- wurtzite MgTe (P63mc), neutral Mg vacancy, 36-atom cell: DFT (PBE) (remark: doubtful) total spin magnetic moment of the cell 2 μ_B
- In₃AlP₄ (R3m), point defect Fe(Al), 1 out of 4: DFT-LDA (remark: doubtful: the moment doesn't fit the electron count, so bands are partly filled on this k-mesh) total spin magnetic moment of the cell 3.152 μ_B, max. atomic spin moment ms 2.459 μ_B
- CdZnTi₂O₆ (R3), point defect Ga(Zn), 1 out of 4: DFT (PBEsol) (remark: doubtful) total spin magnetic moment of the cell 0.996 μ_B
- CdZn5O6 (R3), neutral Zn vacancy (site 1 of 3), 24-atom cell: DFT (PBE) (remark: doubtful: the moment doesn't fit the electron count, so bands are partly filled on this k-mesh) total spin magnetic moment of the cell 1.432 μ_B, max. atomic spin moment ms 0.298 μ_B